P_S in NbS2Se2Sn (P2/m, no. 10) (1 in every 8 substituted) was studied in MACE-MPA-0 (machine-learned potential) (remark: doubtful: it includes the strain energy of another functional's geometry), where its substitutional energy equals 1.34 eV.

Within optB86b-vdW, Zr_Y in AlB2-type yttrium diboride (1 in every 8 substituted) (remark: doubtful: it includes the strain energy of another functional's geometry) is found to have a substitutional energy of -0.99 eV.

Si_B in BMgO3Rb (P63/mmc, no. 194) (1 in every 6 substituted) was studied in PBEsol+D3(BJ) (remark: doubtful: it includes the strain energy of another functional's geometry), where its substitutional energy equals 1.80 eV.

Al_Mg (next to 1 S and 3 Te) in Mg3S2Te (P3m1, no. 156) (1 in every 12 substituted) was studied in GGA-PBE (remark: doubtful), where its substitutional energy equals 1.90 eV.

Mn substituting for Ti in TiVC2 (P4/mmm) (1 in 8) was studied in GGA-PBEsol, where its substitutional energy equals 2.41 eV.

Se_Sb (site 3 of 4) in Al3AsSb2 (P3m1, no. 156) (1 in every 12 substituted) was studied in GGA-PBEsol, where its substitutional energy equals -0.34 eV.

Within vdW-DF-C09, P_N in δ′-niobium nitride (1 in every 18 substituted) (remark: doubtful: it includes the strain energy of another functional's geometry) is found to have a substitutional energy of 4.35 eV.

Within PBE+D3(BJ), Cl_Se (site 7 of 7) in Mo4SSe7 (P3m1, no. 156) (1 in every 21 substituted) is found to have a substitutional energy of 0.65 eV.

Within GGA-PBEsol, Na_Sr in AlBaGa3Sr (P3m1, no. 156) (1 in every 4 substituted) is found to have a substitutional energy of 1.44 eV.

As_Sn in Si7Sn (P3m1, no. 156) (1 in every 4 substituted) was studied in PET-OMat-S (machine-learned potential), where its substitutional energy equals -0.36 eV.

Within PET-OMat-S (machine-learned potential), S_C in C2Mo3N2Ti (P-3m1, no. 164) (1 in every 8 substituted) is found to have a substitutional energy of 0.46 eV.

Within r2SCAN meta-GGA, Ni substituting for Si (next to 2 Mo, 5 Si and 3 W) in W2MoSi6 (C2/m) (1 in 30) is found to have a substitutional energy of 1.61 eV.

Within GGA-PBE, O substituting for N in rock-salt ZrN (Fm-3m) (1 in 27) (remark: doubtful: it includes the strain energy of another functional's geometry) is found to have a substitutional energy of -1.07 eV.

Within r2SCAN meta-GGA, Nb_Hf in C2HfMo (P-3m1, no. 164) (1 in every 9 substituted) is found to have a substitutional energy of 0.72 eV.

Within GGA-PBEsol, Ca_Y in GaN2Y (P-4m2, no. 115) (1 in every 8 substituted) is found to have a substitutional energy of 2.49 eV.

Within r²SCAN+D3(BJ), Br substituting for Se (site 1 of 2) in α-AuSe (C2/m) (1 in 12) is found to have a substitutional energy of 0.30 eV.

Pb substituting for Al (site 2 of 2) in dhcp Al (P63/mmc) (1 in 36) was studied in PBE+rVV10L (remark: doubtful: it includes the strain energy of another functional's geometry), where its substitutional energy equals 1.57 eV.

Within GGA-PBEsol, Hg substituting for Ga in InGaTe2 (R-3m) (1 in 7) is found to have a substitutional energy of 0.13 eV.

Within GGA-PBE, Al_Cd in CdSSeZn (Pmm2, no. 25) (1 in every 8 substituted) is found to have a substitutional energy of 0.21 eV.

Within rev-vdW-DF2, S_Se in 1T-titanium diselenide (1 in every 18 substituted) is found to have a substitutional energy of -0.47 eV.

Within PET-OMat-S+D3(BJ) (machine-learned potential), Hg_Ga in GaIn3SSe3 (P3m1, no. 156) ((0001) biaxial strain ε_∥ = -1.6% (ordered-cell indexing), 1 of 4 sublattice sites) is found to have a substitutional energy of 1.04 eV.

Within PBE+D3(BJ), B substituting for Si in CdSiCTe (P3m1) (1 in 9) (remark: doubtful: it includes the strain energy of another functional's geometry) is found to have a substitutional energy of 0.09 eV.

Au_Cd in AsCd2PSr (P4mm, no. 99) (1 in every 12 substituted) was studied in PET-OMat-S (machine-learned potential), where its substitutional energy equals 0.19 eV.

Within GGA-PBE, As substituting for Sn in Ag6InSn (P4/mmm) (1 in 4) (remark: doubtful) is found to have a substitutional energy of 0.34 eV.